DFT results

At the DFT-r2SCAN level, Al5PAs2Sb2 (space group I-4m2) (on the lattice of Ga5PAs2Sb2) shows a B0 of 72 GPa.
At the RPA@PBEsol level, NiFe2W (space group P4/mmm) (remark: doubtful: it includes the strain energy of another functional's geometry) shows a heat of formation of 0.1 eV/atom.